Computed values

RuTaSe4 [Pmn2_1] / r2SCAN+rVV10 / layer thickness d (between outermost atomic centres) 3.57 Å / lattice strain on going from bulk to free-standing monolayer -0.4 % / d_interlayer (bulk) 6.31 Å / minimum interatomic separation between neighbouring layers 3.60 Å
AuAlTe2 [Cc] / r2SCAN+rVV10 / layer thickness d (between outermost atomic centres) 3.58 Å / d_interlayer (bulk) 5.89 Å / minimum interatomic separation between neighbouring layers 3.92 Å
Ge3As2P [C2/m] / r2SCAN+rVV10 / layer thickness d (between outermost atomic centres) 5.03 Å / d_interlayer (bulk) 6.76 Å / minimum interatomic separation between neighbouring layers 3.47 Å
C32H22Cd2N6O14 [P-1] / r2SCAN+rVV10 / layer thickness d (between outermost atomic centres) 12.31 Å / d_interlayer (bulk) 9.67 Å / minimum interatomic separation between neighbouring layers 2.34 Å
BiCeOS2 [P4/nmm] / r2SCAN+rVV10 / layer thickness d (between outermost atomic centres) 10.26 Å / d_interlayer (bulk) 13.59 Å / minimum interatomic separation between neighbouring layers 3.26 Å
LaYC [C2/m] / r2SCAN+rVV10 / layer thickness d (between outermost atomic centres) 3.02 Å / d_interlayer (bulk) 6.38 Å / minimum interatomic separation between neighbouring layers 4.09 Å
Ni5AsSe2 [I4/mmm] / r2SCAN+rVV10 / layer thickness d (between outermost atomic centres) 6.29 Å / lattice strain on going from bulk to free-standing monolayer 0.0 % / d_interlayer (bulk) 8.79 Å / minimum interatomic separation between neighbouring layers 3.58 Å
C2H4K2N2O5 [P2_1/c] / r2SCAN+rVV10 / layer thickness d (between outermost atomic centres) 7.89 Å / d_interlayer (bulk) 7.27 Å / minimum interatomic separation between neighbouring layers 1.70 Å
GaOCl [Pmmn] / r2SCAN+rVV10 / layer thickness d (between outermost atomic centres) 5.16 Å / lattice strain on going from bulk to free-standing monolayer 0.0 % / d_interlayer (bulk) 7.87 Å / minimum interatomic separation between neighbouring layers 3.67 Å
SnHfSe4 [P2/m] / r2SCAN+rVV10 / layer thickness d (between outermost atomic centres) 3.14 Å / d_interlayer (bulk) 6.20 Å / minimum interatomic separation between neighbouring layers 3.74 Å
Co2SnTa4Se12 [C2/m] / r2SCAN+rVV10 / layer thickness d (between outermost atomic centres) 5.35 Å / d_interlayer (bulk) 6.58 Å / minimum interatomic separation between neighbouring layers 3.43 Å
ThI2Cl2 [C2/m] / r2SCAN+rVV10 / layer thickness d (between outermost atomic centres) 5.85 Å / d_interlayer (bulk) 7.77 Å / minimum interatomic separation between neighbouring layers 3.94 Å
VP2Se6 [R3] / r2SCAN+rVV10 / layer thickness d (between outermost atomic centres) 3.31 Å / lattice strain on going from bulk to free-standing monolayer 0.0 % / d_interlayer (bulk) 6.54 Å / minimum interatomic separation between neighbouring layers 3.79 Å
UH12C8O6 [P-1] / r2SCAN+rVV10 / layer thickness d (between outermost atomic centres) 3.46 Å / d_interlayer (bulk) 4.01 Å / minimum interatomic separation between neighbouring layers 2.29 Å
InPo [R3m] / r2SCAN+rVV10 / layer thickness d (between outermost atomic centres) 5.68 Å / lattice strain on going from bulk to free-standing monolayer -0.6 % / d_interlayer (bulk) 8.93 Å / minimum interatomic separation between neighbouring layers 4.15 Å
Pd2Ba6Ge [Fmmm] / r2SCAN+rVV10 / layer thickness d (between outermost atomic centres) 3.69 Å / d_interlayer (bulk) 7.76 Å / minimum interatomic separation between neighbouring layers 4.93 Å